the aqueous oxidation of the Ge-Ge bond of Ge(GeH3)3-GeH3 (a cluster model of germanium) by H2O2 with F⁻, 3 further explicit waters, etchant at 1 mol/L, its parts already together, one-step oxidation
functional: LC-ωPBE-D3(BJ)/SMD//B3LYP-D4
remark: this method missed its lab check
ΔGRC relative to isolated reactants (T = 25 °C): 19.1 kJ mol⁻¹
ΔGTS relative to separated reactants, 2 Ge-O bond formations, Ge-Ge scission, O-O scission and H transfer, 25 °C: 186.0 kJ mol⁻¹
product-complex free energy at 25 °C, referenced to the free reactants: -306.7 kJ mol⁻¹

aqueous acid attack by H3O⁺ on cluster-modeled ScN (ScCl2(H2O)-NHSc(OH)2(H2O)) with hydrolytic Sc-N bond rupture, 3 further explicit waters, etchant at 1 mol/L, hydrolysis
functional: r2SCAN-D4/SMD//B3LYP-D4
remark: this method missed its lab check; includes the metal's uptake of water; the metal may hold too few waters; forms with a further bridge, which can be much lower, were left out
ΔGRC relative to isolated reactants (T = 25 °C): -124.3 kJ mol⁻¹
Gibbs energy of the transition state relative to the separated reactants (Sc-N breaks and 2 H transfers, 25 °C): -68.1 kJ/mol
product-complex free energy at 25 °C, referenced to the free reactants: -173.4 kJ mol⁻¹

aqueous HF-assisted peracetic acid oxidation of the Ge-H bond of GeH(SiH3)2-H, a cluster model for SiGe, 3 further explicit waters, etchant at 1 mol/L, its parts already together, one-step oxidation
functional: LC-ωPBE-D3(BJ)/SMD//B3LYP-D4
remark: this method missed its lab check
ΔGRC relative to isolated reactants (T = 25 °C): 23.7 kJ mol⁻¹
ΔG‡ vs separated reactants (Ge–O and H–O formation, Ge–H and O–O cleavage, transfer of 2 H, 25 °C): 144.2 kJ mol⁻¹
product-complex free energy at 25 °C, referenced to the free reactants: -341.7 kJ mol⁻¹

OH⁻-induced Ge–O bond breaking in the oxidized-SiGe model compound Ge(OH)F2-OSiH3 in water, 3 further explicit waters, etchant at 1 mol/L, associative path
functional: PBE0-D3(BJ)/SMD//B3LYP-D4
remark: this method missed its lab check
ΔGRC relative to isolated reactants (T = 25 °C): -27.9 kJ mol⁻¹
Gibbs free energy of the first transition state (Ge-O bond formation) relative to the separated reactants at 25 °C: -11.1 kJ mol⁻¹
free energy of intermediate 1 (adduct) at 25 °C with respect to the separated reactants: -19.8 kJ mol⁻¹
G_rel of the 2nd TS (2 H transfers, T = 25 °C, zero at isolated reactants): -17.4 kJ mol⁻¹
Gibbs free energy change from the separated reactants to the second intermediate, an adduct, at 25 °C: -86.9 kJ mol⁻¹
Gibbs energy ΔG of transition state 3 (germanium–oxygen bond formation) at 25 °C with respect to the reactants at infinite separation: -55.8 kJ mol⁻¹

water-induced Si–O bond scission of Si(OH)3-OH in aqueous medium, 4 further explicit waters, in pure water, associative path
functional: r2SCAN-D4/SMD//B3LYP-D4
remark: this method missed its lab check
ΔGRC relative to isolated reactants (T = 25 °C): 5.5 kJ mol⁻¹
free energy of intermediate 1 (adduct) at 25 °C with respect to the separated reactants: 72.8 kJ mol⁻¹
Gibbs free energy change from the separated reactants to the second intermediate, an adduct, at 25 °C: 52.8 kJ mol⁻¹
free energy of the third transition state (Si-O bond breaking) with respect to the isolated reactants at 25 °C: 58.4 kJ mol⁻¹
product-complex free energy at 25 °C, referenced to the free reactants: 3.8 kJ mol⁻¹

aqueous acid attack by H3O⁺ on cluster-modeled HfO2 (Hf(OH)3-OHf(OH)3) with hydrolytic Hf-O bond rupture, 6 further explicit waters, etchant at 1 mol/L, hydrolysis
functional: LC-ωPBE-D3(BJ)/SMD//B3LYP-D4
remark: this method missed its lab check; includes the metal's uptake of water; the metal may hold too few waters; forms with a further bridge, which can be much lower, were left out
ΔGRC relative to isolated reactants (T = 25 °C): -156.1 kJ mol⁻¹
ΔG(separated reactants → TS) at 25 °C for Hf–O rupture: -92.2 kJ mol⁻¹
product-complex free energy at 25 °C, referenced to the free reactants: -124.2 kJ mol⁻¹

F⁻-assisted Si–O hydrolysis step in the aqueous etching of SiO2 (modeled by the SiF3-OSi(OH)3 cluster), 3 further explicit waters, etchant at 1 mol/L, associative path
functional: ωB97M-V/SMD//B3LYP-D4
remark: this method missed its lab check
ΔGRC relative to isolated reactants (T = 25 °C): 4.5 kJ mol⁻¹
free energy of intermediate 1 (adduct) at 25 °C with respect to the separated reactants: -27.4 kJ mol⁻¹
ΔG(separated reactants → transition state 2) for forming the Si–O bond at 25 °C: 3.6 kJ mol⁻¹
Gibbs free energy change from the separated reactants to the second intermediate, an adduct, at 25 °C: -9.6 kJ mol⁻¹
relative Gibbs energy of the third transition state (hydrogen transfer, 25 °C, separated reactants = 0): 13.4 kJ mol⁻¹
Gibbs free energy of the third intermediate (adduct) relative to the separated reactants at 25 °C: 12.0 kJ mol⁻¹

reaction of HF with Zn(OH)(H2O)2–SeH (model compound for ZnSe) that cleaves the Zn–Se linkage in aqueous solution, 3 further explicit waters, etchant at 1 mol/L, a path on which the metal first binds the new group
functional: ωB97M-V/SMD//B3LYP-D4
remark: this method missed its lab check; includes the metal's uptake of water; the metal may hold too few waters
ΔGRC relative to isolated reactants (T = 25 °C): -33.4 kJ mol⁻¹
Gibbs free energy of the first transition state (Zn-F bond formation) relative to the separated reactants at 25 °C: -14.7 kJ mol⁻¹
Gibbs free energy of the intermediate (bond intact, new non-water ligand on the metal) relative to the separated reactants at 25 °C: -40.8 kJ mol⁻¹
free energy of the second transition state (Zn–Se bond breaking) relative to the isolated reactants at 25 °C: 18.2 kJ mol⁻¹
product-complex free energy at 25 °C, referenced to the free reactants: -3.6 kJ mol⁻¹